Simulation summary

At the HSE06 on r²SCAN geometries level, an In atom (bonded to 5 O at 2.05 to 2.22 Å) in amorphous InGaZnO4 quenched at 270 K/ps (non-defective cell, melt-quench realization 2) (remark: such values missed their lab check, which had only other elements; a learned potential made the glass; the sign means little, as η is near 1) shows a quadrupole coupling C_Q of ¹¹⁵In of 252 MHz.